Calculations on the reaction CH2C(C)CH* → CH2CC* + CH* on Ru(10-11) with rev-vdW-DF2 (remark: not checked against measurements) yield a reaction energy at infinite separation of the adsorbed species of -0.83 eV. With rev-vdW-DF2, we obtain for scission of surface-bound Mo(PF₂)(PF₃)₃ into surface-bound Mo(PF₂)(PF₃)₂ and PF₃ on Mo(110) (remark: this method puts whole depositions too far uphill) a reaction energy at infinite separation of the adsorbed species of -0.24 eV.